Q: What does PET-OMAD-S (machine-learned potential) give for Pt4GeSi [C2/m]?
A: The lowest optical phonon at the zone centre (negative if imaginary) is 42.95 cm⁻¹.

Task: estimate the rev-vdW-DF2 result for ZrSnS2Se2 [Pm].
Answer: lowest optical phonon at the zone centre (negative if imaginary) 36.91 cm⁻¹

Q: What does GGA-PBEsol give for NbWC [P3m1, trigonal]?
A: The lowest optical phonon at the zone centre (negative if imaginary) is 167.7 cm⁻¹.

Task: estimate the PET-MAD-S 1.6+D3(BJ) (machine-learned potential) result for Al2AsSb [R3m].
Answer: lowest optical phonon at the zone centre (negative if imaginary) 59.74 cm⁻¹

Task: estimate the PET-OMat-S+D3(BJ) (machine-learned potential) result for Ga₄AlP₂As₃ [R3m, rhombohedral].
Answer: lowest optical phonon at the zone centre (negative if imaginary) 44.29 cm⁻¹

Q: What does GGA-PBEsol give for Rb₂CaHfSe₄ [C2/m, monoclinic]?
A: The lowest optical phonon at the zone centre (negative if imaginary) is 52.49 cm⁻¹.

Q: What does PET-OMAD-S (machine-learned potential) give for TaNbC2 [C2/m]?
A: The lowest optical phonon at the zone centre (negative if imaginary) is 92.37 cm⁻¹.

Q: What does PBE+D3(BJ) give for Ge₂CO₂ [I4̄m2, tetragonal]?
A: The lowest optical phonon at the zone centre (negative if imaginary) is 167.6 cm⁻¹.

Q: What does PET-OMat-S (machine-learned potential) give for MoPtNi [Imm2]?
A: The lowest optical phonon at the zone centre (negative if imaginary) is 130.0 cm⁻¹.

Q: What does GGA-PBEsol give for InAlO₃ [Cc, monoclinic]?
A: The lowest optical phonon at the zone centre (negative if imaginary) is 101.0 cm⁻¹.

Task: estimate the rigid-ion Morse (force field) result for MgTiO₃ [C2/m, monoclinic] (remark: doubtful: it relaxed to a cell whose proportions differ from the given one's by over 8%).
Answer: lowest optical phonon at the zone centre (negative if imaginary) 122.3 cm⁻¹

Q: What does GGA-PBE give for TaSiC₂ [P6₃mc, hexagonal]?
A: The lowest optical phonon at the zone centre (negative if imaginary) is 66.15 cm⁻¹.

Task: estimate the GGA-PBEsol result for PtNi₃Al₄ [Cmmm, orthorhombic].
Answer: lowest optical phonon at the zone centre (negative if imaginary) 98.64 cm⁻¹

Task: estimate the GGA-PBE result for BiSb3SeTe5 [Cm].
Answer: lowest optical phonon at the zone centre (negative if imaginary) 32.10 cm⁻¹

Q: What does PET-MAD-S 1.6 (machine-learned potential) give for Ti₅C₂N₃ [C2/m, monoclinic]?
A: The lowest optical phonon at the zone centre (negative if imaginary) is 203.5 cm⁻¹.

Task: estimate the PET-OMAD-S (machine-learned potential) result for Au6Ag [C2/m].
Answer: lowest optical phonon at the zone centre (negative if imaginary) 57.63 cm⁻¹